Calculated properties

La3Pt4Ge2 in C2/m by DFT-PBEsol -> heat of formation -1.0 eV atom⁻¹
NbTiZrN₃ in I4mm, No. 107 by DFT-r2SCAN -> V/N 11 Å³/atom
Al₄GaIn₃P₈ in P3m1, No. 156, Ge atom occupying an Al lattice site (Ge_Al) (site 2 of 4), 1 in 12 by optB88-vdW (remark: doubtful: it includes the strain energy of another functional's geometry) -> ΔE_sub 2.0 eV
YLa₃O₆ in Cm, No. 8 by MS-PBEl (remark: doubtful) -> hole conductivity effective mass (directional harmonic mean) 2.290 m0
BiInMg₁₄ in P6̄m2, No. 187 by DFT-r2SCAN -> lattice parameter a 6.414 Å, length of lattice vector c 10.29 Å
Sn₂InNi₂ (100) in Pmmn, No. 59, 8.8 Å film by DFT-r2SCAN -> surface energy 0.7 J m-2
Ti3Ni5 in P4/mmm, (110) surface, 8.7 Å film by DFT-r2SCAN -> WF 4.3 eV
Ir₄Sc₂Mg₂B in I4/mmm, No. 139 by DFT-r2SCAN -> lattice parameter a 6.023 Å, length of lattice vector c 7.524 Å
Mg7CdSi4 in P-43m by DFT-PBEsol -> heat of formation -0.1 eV atom⁻¹
PdS in P42/mmc, (101) surface, 9.1 Å film by r2SCAN+rVV10 -> electron affinity χ 5.2 eV
ZrPt5As in P4/mmm, neutral Pt interstitial, 28-atom cell by rVV10 -> electronic density of states near the Fermi level (within about 0.4 eV) 0.420 states/eV per atom
Ti₂Hf₃S₂Se₈ in C2/m, No. 12, free-standing 2D crystal, 1 layer by rVV10 -> electron affinity χ 5.5 eV